Relaxed structures from a DFT study of Sn substituting for Al at the Σ3 (111)[1-10] symmetric tilt grain boundary in CsCl-type NiAl

They can include metastable forms and reference structures, such as a clean host or a free molecule. Learned potentials proposed many of the starting structures, and made any amorphous part.

A periodic cell (Al63Ni64Sn), relaxed in r2SCAN with the first 20 atoms held:
128
Lattice="8.0999 0 0 4.05 7.0148 0 0 0 27.1272" pbc="T T T"
Al 1.012 0.585 0
Al 5.062 0.585 0
Al 3.037 4.092 0
Al 7.087 4.092 0
Ni 5.062 2.923 1.181
Ni 9.112 2.923 1.181
Ni 7.087 6.43 1.181
Ni 11.137 6.43 1.181
Al 3.037 1.754 1.759
Al 7.087 1.754 1.759
Al 5.062 5.261 1.759
Al 9.112 5.261 1.759
Al 3.037 1.754 25.368
Al 7.087 1.754 25.368
Al 5.062 5.261 25.368
Al 9.112 5.261 25.368
Ni 5.062 2.923 25.946
Ni 9.112 2.923 25.946
Ni 7.087 6.43 25.946
Ni 11.137 6.43 25.946
Ni 1.013 0.585 2.577
Ni 5.062 0.584 2.575
Ni 3.037 4.093 2.575
Ni 7.088 4.093 2.576
Al 5.066 2.925 3.515
Al 9.116 2.925 3.517
Al 7.09 6.433 3.517
Al 11.141 6.433 3.517
Ni 3.042 1.757 4.278
Ni 7.093 1.757 4.278
Ni 5.067 5.265 4.278
Ni 9.117 5.264 4.276
Al 1.018 0.588 5.102
Al 5.068 0.588 5.098
Al 3.043 4.096 5.098
Al 7.094 4.096 5.098
Ni 5.07 2.928 5.955
Ni 9.12 2.929 5.961
Ni 7.096 6.434 5.961
Ni 11.144 6.434 5.961
Al 3.044 1.758 6.758
Al 7.095 1.758 6.758
Al 5.069 5.267 6.758
Al 9.119 5.266 6.761
Ni 1.019 0.589 7.574
Ni 5.069 0.586 7.563
Ni 3.042 4.098 7.564
Ni 7.097 4.098 7.564
Al 5.07 2.928 8.411
Al 9.12 2.929 8.43
Al 7.096 6.435 8.43
Al 11.145 6.435 8.43
Ni 3.047 1.76 9.232
Ni 7.095 1.76 9.232
Ni 5.071 5.265 9.232
Ni 9.121 5.266 9.241
Al 1.023 0.591 10.019
Al 5.072 0.585 10.011
Al 3.042 4.101 10.011
Al 7.103 4.101 10.011
Ni 5.075 2.93 10.892
Ni 9.125 2.938 10.969
Ni 7.107 6.434 10.969
Ni 11.144 6.434 10.969
Al 3.028 1.749 11.724
Al 7.123 1.749 11.725
Al 5.076 5.295 11.725
Al 9.126 5.269 11.782
Ni 1.026 0.593 12.379
Ni 5.077 0.575 12.357
Ni 3.036 4.11 12.357
Ni 7.117 4.109 12.358
Sn 5.074 2.93 13.563
Al 9.124 2.928 13.563
Al 7.097 6.439 13.563
Al 11.152 6.439 13.563
Ni 1.026 0.593 14.748
Ni 5.077 0.575 14.769
Ni 3.035 4.11 14.769
Ni 7.117 4.109 14.769
Al 9.125 5.269 15.345
Al 3.028 1.749 15.403
Al 7.123 1.749 15.402
Al 5.076 5.295 15.402
Ni 5.075 2.931 16.235
Ni 9.125 2.939 16.158
Ni 7.107 6.435 16.158
Ni 11.144 6.435 16.158
Al 1.023 0.591 17.108
Al 5.072 0.585 17.116
Al 3.042 4.101 17.116
Al 7.103 4.102 17.116
Ni 3.047 1.76 17.895
Ni 7.095 1.76 17.894
Ni 5.071 5.265 17.895
Ni 9.121 5.267 17.886
Al 5.07 2.928 18.715
Al 9.12 2.929 18.697
Al 7.096 6.435 18.697
Al 11.145 6.435 18.697
Ni 1.019 0.589 19.553
Ni 5.069 0.586 19.563
Ni 3.042 4.098 19.563
Ni 7.097 4.098 19.563
Al 3.044 1.758 20.369
Al 7.095 1.758 20.369
Al 5.069 5.267 20.369
Al 9.119 5.266 20.366
Ni 5.07 2.928 21.173
Ni 9.12 2.929 21.166
Ni 7.096 6.434 21.166
Ni 11.144 6.434 21.166
Al 1.018 0.588 22.025
Al 5.068 0.588 22.029
Al 3.043 4.096 22.029
Al 7.094 4.096 22.029
Ni 3.042 1.757 22.849
Ni 7.093 1.757 22.849
Ni 5.067 5.265 22.849
Ni 9.117 5.264 22.851
Al 5.066 2.925 23.612
Al 9.116 2.925 23.61
Al 7.09 6.433 23.61
Al 11.141 6.433 23.61
Ni 1.013 0.585 24.55
Ni 5.063 0.584 24.552
Ni 3.037 4.093 24.552
Ni 7.088 4.093 24.551

A periodic cell (Al63Ni64Sn), relaxed in r2SCAN with the first 20 atoms held:
128
Lattice="8.0999 0 0 4.05 7.0148 0 0 0 27.1272" pbc="T T T"
Al 1.012 0.585 0
Al 5.062 0.585 0
Al 3.037 4.092 0
Al 7.087 4.092 0
Ni 5.062 2.923 1.181
Ni 9.112 2.923 1.181
Ni 7.087 6.43 1.181
Ni 11.137 6.43 1.181
Al 3.037 1.754 1.759
Al 7.087 1.754 1.759
Al 5.062 5.261 1.759
Al 9.112 5.261 1.759
Al 3.037 1.754 25.368
Al 7.087 1.754 25.368
Al 5.062 5.261 25.368
Al 9.112 5.261 25.368
Ni 5.062 2.923 25.946
Ni 9.112 2.923 25.946
Ni 7.087 6.43 25.946
Ni 11.137 6.43 25.946
Ni 1.012 0.585 2.578
Ni 5.062 0.585 2.578
Ni 3.038 4.092 2.578
Ni 7.088 4.092 2.577
Al 5.066 2.925 3.519
Al 9.115 2.925 3.519
Al 7.09 6.432 3.519
Al 11.14 6.432 3.519
Ni 3.042 1.756 4.283
Ni 7.092 1.756 4.283
Ni 5.066 5.264 4.283
Ni 9.116 5.264 4.282
Al 1.018 0.587 5.105
Al 5.067 0.587 5.104
Al 3.043 4.095 5.104
Al 7.093 4.095 5.103
Ni 5.071 2.927 5.965
Ni 9.119 2.927 5.965
Ni 7.094 6.433 5.965
Ni 11.144 6.434 5.967
Al 3.044 1.757 6.765
Al 7.094 1.758 6.768
Al 5.069 5.264 6.768
Al 9.118 5.264 6.768
Ni 1.018 0.587 7.575
Ni 5.07 0.587 7.573
Ni 3.043 4.097 7.574
Ni 7.094 4.095 7.569
Al 5.069 2.927 8.434
Al 9.12 2.927 8.435
Al 7.095 6.434 8.434
Al 11.145 6.434 8.431
Ni 3.045 1.757 9.23
Ni 7.096 1.757 9.252
Ni 5.069 5.266 9.252
Ni 9.121 5.266 9.253
Al 1.003 0.579 10.019
Al 5.09 0.579 10.019
Al 3.047 4.118 10.019
Al 7.096 4.097 10.017
Ni 5.117 2.954 10.955
Ni 9.081 2.955 10.955
Ni 7.1 6.388 10.955
Ni 11.149 6.437 10.968
Al 7.1 1.767 11.787
Al 5.08 5.265 11.786
Al 9.119 5.265 11.788
Sn 3.05 1.761 11.901
Ni 0.951 0.549 12.396
Ni 5.15 0.549 12.396
Ni 7.1 4.099 12.38
Ni 3.05 4.185 12.396
Al 5.142 2.969 13.608
Al 9.054 2.968 13.608
Al 7.097 6.357 13.608
Al 11.148 6.436 13.588
Ni 1.031 0.595 14.76
Ni 5.067 0.595 14.759
Ni 3.049 4.091 14.759
Ni 7.099 4.099 14.78
Al 7.099 1.75 15.354
Al 3.049 1.761 15.359
Al 5.065 5.273 15.355
Al 9.133 5.273 15.354
Ni 5.074 2.929 16.165
Ni 9.123 2.93 16.166
Ni 7.098 6.436 16.165
Ni 11.148 6.437 16.173
Al 1.022 0.59 17.105
Al 5.07 0.59 17.105
Al 3.046 4.096 17.105
Al 7.096 4.097 17.113
Ni 3.045 1.758 17.877
Ni 7.095 1.756 17.873
Ni 5.068 5.266 17.874
Ni 9.121 5.266 17.873
Al 5.069 2.927 18.694
Al 9.119 2.927 18.694
Al 7.094 6.434 18.694
Al 11.144 6.434 18.695
Ni 1.017 0.588 19.554
Ni 5.067 0.588 19.554
Ni 3.043 4.095 19.553
Ni 7.093 4.095 19.556
Al 3.043 1.757 20.359
Al 7.093 1.757 20.359
Al 5.068 5.264 20.359
Al 9.118 5.264 20.359
Ni 5.068 2.926 21.163
Ni 9.118 2.925 21.162
Ni 7.093 6.434 21.163
Ni 11.143 6.433 21.162
Al 1.017 0.587 22.022
Al 5.067 0.587 22.022
Al 3.042 4.095 22.022
Al 7.092 4.094 22.023
Ni 3.041 1.756 22.842
Ni 7.091 1.755 22.845
Ni 5.067 5.263 22.845
Ni 9.117 5.263 22.845
Al 5.065 2.924 23.608
Al 9.115 2.924 23.608
Al 7.09 6.432 23.608
Al 11.14 6.431 23.608
Ni 1.013 0.585 24.549
Ni 5.063 0.585 24.549
Ni 3.038 4.092 24.549
Ni 7.087 4.093 24.549

A periodic cell (Al63Ni64Sn), relaxed in r2SCAN with the first 20 atoms held:
128
Lattice="8.0999 0 0 4.05 7.0148 0 0 0 27.1272" pbc="T T T"
Al 1.012 0.585 0
Al 5.062 0.585 0
Al 3.037 4.092 0
Al 7.087 4.092 0
Ni 5.062 2.923 1.181
Ni 9.112 2.923 1.181
Ni 7.087 6.43 1.181
Ni 11.137 6.43 1.181
Al 3.037 1.754 1.759
Al 7.087 1.754 1.759
Al 5.062 5.261 1.759
Al 9.112 5.261 1.759
Al 3.037 1.754 25.368
Al 7.087 1.754 25.368
Al 5.062 5.261 25.368
Al 9.112 5.261 25.368
Ni 5.062 2.923 25.946
Ni 9.112 2.923 25.946
Ni 7.087 6.43 25.946
Ni 11.137 6.43 25.946
Ni 1.013 0.585 2.577
Ni 5.063 0.585 2.575
Ni 3.038 4.093 2.575
Ni 7.088 4.093 2.575
Al 5.066 2.925 3.514
Al 9.116 2.929 3.52
Al 7.094 6.431 3.52
Al 11.138 6.431 3.52
Ni 3.047 1.76 4.274
Ni 7.089 1.76 4.274
Ni 5.068 5.26 4.274
Ni 9.118 5.265 4.297
Al 1.019 0.589 5.084
Al 5.069 0.589 5.105
Al 3.044 4.096 5.105
Al 7.094 4.096 5.105
Ni 5.071 2.929 5.952
Ni 9.121 2.935 5.971
Ni 7.101 6.433 5.971
Ni 11.141 6.433 5.971
Al 3.05 1.762 6.761
Al 7.092 1.762 6.76
Al 5.071 5.262 6.76
Al 9.121 5.267 6.777
Ni 1.02 0.59 7.497
Ni 5.071 0.592 7.585
Ni 3.047 4.097 7.585
Ni 7.094 4.097 7.585
Al 5.072 2.929 8.426
Al 9.122 2.967 8.429
Al 7.13 6.418 8.429
Al 11.114 6.418 8.429
Ni 3.109 1.796 9.236
Ni 7.036 1.796 9.234
Ni 5.072 5.197 9.233
Ni 9.123 5.268 9.301
Sn 1.024 0.592 10.029
Al 5.074 0.591 10.058
Al 3.048 4.1 10.058
Al 7.1 4.1 10.058
Ni 5.077 2.932 10.991
Ni 9.127 2.981 11.046
Ni 7.144 6.415 11.046
Ni 11.109 6.415 11.045
Al 3.074 1.776 11.855
Al 7.08 1.776 11.855
Al 5.077 5.245 11.855
Al 9.127 5.271 11.856
Ni 5.078 0.601 12.412
Ni 3.059 4.099 12.411
Ni 7.097 4.098 12.411
Ni 1.028 0.595 12.461
Al 5.076 2.932 13.598
Al 9.126 2.935 13.604
Al 7.104 6.438 13.604
Al 11.149 6.438 13.604
Ni 1.028 0.595 14.79
Ni 5.078 0.594 14.775
Ni 3.052 4.103 14.775
Ni 7.104 4.103 14.775
Al 3.054 1.764 15.35
Al 7.101 1.764 15.35
Al 5.077 5.27 15.35
Al 9.127 5.271 15.352
Ni 5.077 2.932 16.172
Ni 9.127 2.933 16.176
Ni 7.102 6.44 16.175
Ni 11.152 6.44 16.176
Al 1.024 0.592 17.12
Al 5.074 0.593 17.113
Al 3.049 4.1 17.113
Al 7.098 4.1 17.113
Ni 3.048 1.761 17.876
Ni 7.096 1.761 17.877
Ni 5.072 5.267 17.877
Ni 9.122 5.268 17.875
Al 5.071 2.929 18.698
Al 9.121 2.929 18.699
Al 7.097 6.436 18.699
Al 11.146 6.436 18.699
Ni 1.02 0.59 19.561
Ni 5.07 0.59 19.558
Ni 3.045 4.097 19.558
Ni 7.095 4.097 19.558
Al 3.045 1.759 20.361
Al 7.095 1.759 20.362
Al 5.07 5.266 20.362
Al 9.12 5.266 20.361
Ni 5.07 2.928 21.166
Ni 9.12 2.928 21.165
Ni 7.095 6.436 21.165
Ni 11.145 6.436 21.165
Al 1.019 0.589 22.026
Al 5.069 0.589 22.024
Al 3.043 4.096 22.024
Al 7.094 4.097 22.024
Ni 3.043 1.758 22.846
Ni 7.092 1.758 22.846
Ni 5.068 5.265 22.846
Ni 9.118 5.265 22.845
Al 5.066 2.926 23.61
Al 9.116 2.926 23.61
Al 7.091 6.433 23.61
Al 11.141 6.433 23.61
Ni 1.013 0.585 24.55
Ni 3.038 4.093 24.55
Ni 7.088 4.093 24.55
Ni 5.063 0.585 24.55

A slab (Al63Ni64Sn), relaxed in r2SCAN with the first 20 atoms held:
128
Lattice="8.0999 0 0 4.05 7.0148 0 0 0 38.69" pbc="T T F"
Al 3.035 1.76 18.097
Al 7.085 1.76 18.097
Al 5.06 5.267 18.097
Al 9.11 5.267 18.097
Ni 5.06 2.929 18.69
Ni 9.11 2.929 18.69
Ni 7.085 6.436 18.69
Ni 11.135 6.436 18.69
Al 1.01 0.59 19.867
Al 5.06 0.59 19.867
Al 3.035 4.098 19.867
Al 7.085 4.098 19.867
Ni 5.06 2.929 21.057
Ni 9.11 2.929 21.057
Ni 7.085 6.436 21.057
Ni 11.135 6.436 21.057
Al 3.035 1.76 21.625
Al 7.085 1.76 21.625
Al 5.06 5.267 21.625
Al 9.11 5.267 21.625
Sn 5.051 2.921 6.132
Al 9.101 2.907 6.545
Al 7.064 6.436 6.545
Al 11.139 6.436 6.545
Ni 1.002 0.58 7.354
Ni 5.052 0.556 7.375
Ni 3.006 4.1 7.375
Ni 7.097 4.099 7.374
Al 9.102 5.257 8.046
Al 3.03 1.752 8.063
Al 7.074 1.752 8.064
Al 5.052 5.254 8.065
Ni 5.052 2.919 8.892
Ni 9.102 2.92 8.97
Ni 7.079 6.426 8.969
Ni 11.126 6.426 8.969
Al 1.003 0.582 9.775
Al 5.053 0.588 9.783
Al 3.033 4.087 9.783
Al 7.073 4.087 9.782
Ni 3.026 1.751 10.598
Ni 7.082 1.751 10.598
Ni 5.053 5.263 10.599
Ni 9.103 5.26 10.594
Al 5.054 2.922 11.4
Al 9.104 2.925 11.428
Al 7.083 6.427 11.428
Al 11.125 6.427 11.428
Ni 1.004 0.586 12.262
Ni 5.054 0.59 12.27
Ni 3.032 4.093 12.27
Ni 7.077 4.092 12.27
Al 3.03 1.755 13.085
Al 7.079 1.755 13.085
Al 5.055 5.262 13.086
Al 9.105 5.262 13.087
Ni 5.055 2.923 13.879
Ni 9.105 2.922 13.889
Ni 7.079 6.431 13.889
Ni 11.131 6.431 13.89
Al 1.006 0.586 14.749
Al 5.056 0.587 14.749
Al 3.031 4.094 14.749
Al 7.081 4.094 14.749
Ni 3.031 1.756 15.57
Ni 7.082 1.756 15.57
Ni 5.057 5.264 15.57
Ni 9.107 5.263 15.574
Al 5.058 2.926 16.339
Al 9.108 2.926 16.342
Al 7.082 6.434 16.342
Al 11.133 6.434 16.342
Ni 1.009 0.59 17.285
Ni 5.059 0.591 17.279
Ni 3.035 4.097 17.279
Ni 7.083 4.097 17.279
Ni 1.01 0.59 22.461
Ni 5.06 0.59 22.461
Ni 3.035 4.097 22.462
Ni 7.085 4.097 22.462
Al 5.06 2.926 23.397
Al 9.11 2.926 23.397
Al 7.085 6.433 23.397
Al 11.135 6.433 23.397
Ni 3.035 1.756 24.157
Ni 7.085 1.756 24.157
Ni 5.06 5.263 24.157
Ni 9.11 5.263 24.157
Al 1.01 0.586 24.991
Al 5.06 0.586 24.991
Al 3.035 4.093 24.991
Al 7.085 4.093 24.991
Ni 5.06 2.924 25.845
Ni 9.11 2.925 25.845
Ni 7.085 6.432 25.845
Ni 11.135 6.432 25.845
Al 3.035 1.754 26.654
Al 7.085 1.754 26.654
Al 5.06 5.261 26.654
Al 9.11 5.262 26.654
Ni 1.011 0.584 27.468
Ni 5.061 0.585 27.468
Ni 3.035 4.092 27.467
Ni 7.085 4.092 27.468
Al 5.061 2.924 28.331
Al 9.111 2.924 28.331
Al 7.086 6.431 28.331
Al 11.136 6.431 28.331
Ni 3.036 1.754 29.137
Ni 7.086 1.754 29.137
Ni 5.061 5.261 29.137
Ni 9.111 5.261 29.136
Al 1.011 0.585 29.917
Al 5.061 0.585 29.916
Al 3.036 4.092 29.916
Al 7.085 4.092 29.916
Ni 5.061 2.922 30.858
Ni 9.111 2.922 30.858
Ni 7.086 6.429 30.858
Ni 11.136 6.429 30.858
Al 3.036 1.753 31.673
Al 7.086 1.753 31.673
Al 5.061 5.26 31.673
Al 9.111 5.26 31.673
Ni 1.011 0.584 32.184
Ni 5.061 0.584 32.183
Ni 3.036 4.091 32.183
Ni 7.086 4.091 32.183

A slab (Al63Ni64Sn), relaxed in r2SCAN with the first 20 atoms held:
128
Lattice="8.0999 0 0 4.05 7.0148 0 0 0 38.69" pbc="T T F"
Al 3.035 1.76 18.097
Al 7.085 1.76 18.097
Al 5.06 5.267 18.097
Al 9.11 5.267 18.097
Ni 5.06 2.929 18.69
Ni 9.11 2.929 18.69
Ni 7.085 6.436 18.69
Ni 11.135 6.436 18.69
Al 1.01 0.59 19.867
Al 5.06 0.59 19.867
Al 3.035 4.098 19.867
Al 7.085 4.098 19.867
Ni 5.06 2.929 21.057
Ni 9.11 2.929 21.057
Ni 7.085 6.436 21.057
Ni 11.135 6.436 21.057
Al 3.035 1.76 21.625
Al 7.085 1.76 21.625
Al 5.06 5.267 21.625
Al 9.11 5.267 21.625
Al 9.108 2.948 6.556
Al 7.104 6.419 6.557
Al 11.111 6.419 6.557
Ni 1.007 0.584 7.334
Ni 5.058 0.523 7.442
Ni 2.983 4.12 7.44
Ni 7.132 4.12 7.44
Al 3.059 1.768 8.004
Al 7.056 1.768 8.004
Al 5.058 5.232 8.006
Al 9.108 5.259 8.062
Ni 5.058 2.923 8.877
Ni 9.108 2.911 9.001
Ni 7.074 6.436 9.002
Ni 11.142 6.436 9.002
Al 1.008 0.586 9.755
Al 5.058 0.596 9.797
Al 3.041 4.088 9.796
Al 7.075 4.088 9.796
Ni 3.029 1.753 10.58
Ni 7.088 1.753 10.58
Ni 5.058 5.269 10.58
Ni 9.108 5.263 10.587
Al 5.058 2.925 11.399
Al 9.108 2.927 11.437
Al 7.085 6.431 11.438
Al 11.132 6.432 11.438
Ni 1.009 0.589 12.255
Ni 5.059 0.592 12.264
Ni 3.037 4.094 12.265
Ni 7.08 4.094 12.265
Al 3.035 1.757 13.081
Al 7.082 1.757 13.081
Al 5.059 5.263 13.081
Al 9.108 5.264 13.087
Ni 5.058 2.926 13.879
Ni 9.108 2.924 13.892
Ni 7.082 6.434 13.893
Ni 11.135 6.434 13.893
Al 1.009 0.588 14.746
Al 5.059 0.589 14.747
Al 3.035 4.095 14.746
Al 7.082 4.095 14.746
Ni 3.032 1.755 15.57
Ni 7.086 1.755 15.57
Ni 5.059 5.267 15.57
Ni 9.109 5.264 15.574
Al 5.059 2.926 16.338
Al 9.109 2.926 16.343
Al 7.084 6.435 16.343
Al 11.135 6.434 16.343
Ni 1.01 0.59 17.282
Ni 5.06 0.591 17.279
Ni 3.036 4.097 17.278
Ni 7.084 4.097 17.278
Ni 1.01 0.59 22.466
Ni 5.06 0.589 22.459
Ni 3.035 4.098 22.459
Ni 7.085 4.098 22.459
Al 5.06 2.927 23.395
Al 9.11 2.929 23.399
Al 7.086 6.434 23.399
Al 11.134 6.434 23.399
Ni 3.037 1.759 24.155
Ni 7.083 1.759 24.156
Ni 5.06 5.263 24.155
Ni 9.11 5.265 24.159
Al 1.01 0.589 24.993
Al 5.06 0.587 24.991
Al 3.033 4.097 24.991
Al 7.086 4.097 24.991
Ni 5.06 2.928 25.835
Ni 9.11 2.929 25.852
Ni 7.086 6.434 25.852
Ni 11.133 6.434 25.852
Al 3.035 1.758 26.649
Al 7.084 1.758 26.649
Al 5.06 5.264 26.649
Al 9.11 5.265 26.659
Ni 1.01 0.588 27.467
Ni 5.06 0.584 27.473
Ni 3.031 4.098 27.473
Ni 7.089 4.098 27.473
Al 5.06 2.928 28.299
Al 9.11 2.926 28.334
Al 7.083 6.436 28.334
Al 11.136 6.436 28.334
Ni 3.035 1.759 29.133
Ni 7.084 1.759 29.133
Ni 5.06 5.265 29.133
Ni 9.11 5.266 29.159
Al 1.01 0.59 29.915
Al 5.06 0.592 29.936
Al 3.037 4.095 29.936
Al 7.083 4.095 29.936
Ni 5.06 2.927 30.74
Ni 7.096 6.427 30.85
Ni 11.123 6.427 30.85
Ni 9.109 2.94 30.85
Al 3.029 1.755 31.673
Al 7.09 1.755 31.673
Al 5.06 5.271 31.674
Al 9.109 5.265 31.701
Ni 1.01 0.588 32.175
Ni 5.059 0.598 32.245
Ni 3.042 4.092 32.245
Ni 7.077 4.092 32.245
Sn 5.059 2.929 33.487

A slab (Al63Ni64Sn), relaxed in r2SCAN with the first 20 atoms held:
128
Lattice="8.0999 0 0 4.05 7.0148 0 0 0 38.69" pbc="T T F"
Al 3.035 1.76 18.097
Al 7.085 1.76 18.097
Al 5.06 5.267 18.097
Al 9.11 5.267 18.097
Ni 5.06 2.929 18.69
Ni 9.11 2.929 18.69
Ni 7.085 6.436 18.69
Ni 11.135 6.436 18.69
Al 1.01 0.59 19.867
Al 5.06 0.59 19.867
Al 3.035 4.098 19.867
Al 7.085 4.098 19.867
Ni 5.06 2.929 21.057
Ni 9.11 2.929 21.057
Ni 7.085 6.436 21.057
Ni 11.135 6.436 21.057
Al 3.035 1.76 21.625
Al 7.085 1.76 21.625
Al 5.06 5.267 21.625
Al 9.11 5.267 21.625
Al 5.053 2.922 6.522
Al 9.103 2.921 6.522
Al 7.078 6.429 6.522
Al 11.128 6.429 6.522
Ni 1.003 0.58 7.366
Ni 5.053 0.58 7.366
Ni 3.028 4.087 7.366
Ni 7.078 4.087 7.366
Al 3.028 1.75 8.04
Al 7.078 1.75 8.04
Al 5.053 5.257 8.04
Al 9.103 5.257 8.04
Ni 5.053 2.919 8.955
Ni 9.103 2.919 8.955
Ni 7.078 6.426 8.955
Ni 11.128 6.426 8.955
Al 1.004 0.582 9.781
Al 5.054 0.582 9.781
Al 3.029 4.089 9.781
Al 7.079 4.089 9.781
Ni 3.03 1.752 10.591
Ni 7.08 1.752 10.591
Ni 5.054 5.26 10.591
Ni 9.104 5.26 10.591
Al 5.055 2.921 11.422
Al 9.105 2.921 11.422
Al 7.08 6.429 11.422
Al 11.13 6.429 11.422
Ni 1.005 0.586 12.269
Ni 5.055 0.586 12.269
Ni 3.031 4.094 12.269
Ni 7.08 4.094 12.27
Al 3.031 1.754 13.082
Al 7.081 1.754 13.083
Al 5.056 5.262 13.083
Al 9.106 5.262 13.083
Ni 5.056 2.923 13.886
Ni 9.106 2.923 13.886
Ni 7.081 6.43 13.886
Ni 11.131 6.43 13.886
Al 1.007 0.586 14.75
Al 5.057 0.586 14.75
Al 3.032 4.094 14.75
Al 7.082 4.094 14.75
Ni 3.032 1.756 15.567
Ni 7.082 1.756 15.568
Ni 5.057 5.263 15.568
Ni 9.107 5.263 15.568
Al 5.058 2.926 16.342
Al 9.108 2.926 16.342
Al 7.083 6.433 16.342
Al 11.133 6.433 16.341
Ni 1.009 0.59 17.282
Ni 5.06 0.59 17.282
Ni 3.034 4.098 17.282
Ni 7.084 4.097 17.282
Ni 1.01 0.59 22.459
Ni 5.06 0.59 22.459
Ni 3.035 4.096 22.459
Ni 7.085 4.097 22.461
Al 5.06 2.926 23.399
Al 9.11 2.926 23.399
Al 7.085 6.433 23.399
Al 11.135 6.433 23.395
Ni 3.035 1.756 24.161
Ni 7.085 1.755 24.154
Ni 5.06 5.263 24.154
Ni 9.111 5.263 24.154
Al 1.012 0.586 24.988
Al 5.059 0.586 24.989
Al 3.035 4.092 24.988
Al 7.085 4.093 24.993
Ni 5.054 2.921 25.849
Ni 9.117 2.921 25.849
Ni 7.085 6.438 25.85
Ni 11.136 6.431 25.839
Al 7.086 1.756 26.646
Al 5.064 5.259 26.646
Al 9.108 5.259 26.646
Al 3.036 1.753 26.678
Ni 1.01 0.583 27.46
Ni 5.061 0.583 27.46
Ni 3.036 4.092 27.46
Ni 7.086 4.091 27.476
Al 5.052 2.917 28.333
Al 9.12 2.917 28.334
Al 7.086 6.441 28.334
Al 11.136 6.43 28.32
Ni 7.086 1.749 29.117
Ni 5.058 5.262 29.118
Ni 9.114 5.262 29.118
Ni 3.036 1.752 29.218
Al 1.004 0.58 29.911
Al 5.068 0.58 29.911
Al 3.036 4.099 29.911
Al 7.086 4.091 29.91
Ni 11.136 6.428 30.84
Ni 5.054 2.917 30.853
Ni 9.118 2.917 30.853
Ni 7.086 6.436 30.852
Al 7.086 1.777 31.626
Al 5.083 5.246 31.627
Al 9.089 5.247 31.627
Sn 3.036 1.751 32.101
Ni 0.89 0.513 32.199
Ni 5.182 0.513 32.199
Ni 7.086 4.09 32.176
Ni 3.036 4.229 32.198
